crystal  symmetry  functional  result
cubic Zn2Ti3O8  -  r²SCAN shifted to the HSE06 gap  direct absorption edge (α = 10 μm⁻¹) 5.06 eV; optical absorption coefficient for vertical transitions at a wavelength of 589 nm 0.00 per μm; theoretical maximum power conversion efficiency of a 0.5 μm thick solar cell from direct absorption 0.0 %
monoclinic TiV2Cl6  C2/m  DFT-HSE06  largest absolute integrated magnetization in any V atomic sphere 2.49 Bohr magnetons; largest absolute integrated magnetization in any Ti atomic sphere 1.53 Bohr magnetons
tetragonal Co4Ir5  I4/mmm  DFT-r2SCAN  calculated band gap E_g 0.00 eV
triclinic C20H26CoF8N4O10  P-1  r²SCAN+rVV10  cell volume per atom 9.5 Å³/atom